At the r2SCAN level, MoPN [Cmc2<sub>1</sub>] shows a computed electronic band gap of 0.0 eV. According to r2SCAN, Li<sub>2</sub>SrTl [Fm-3m] has a computed electronic band gap of 0.0 eV. According to DD-RSH-CAM with spin-orbit coupling, Cs2NaAlP2 [Ibam] has a computed electronic band gap of 2.7 eV. At the evGW0 level, TaO(AsO<sub>4</sub>) [P2<sub>1</sub>/c] shows a computed electronic band gap of 6.4 eV.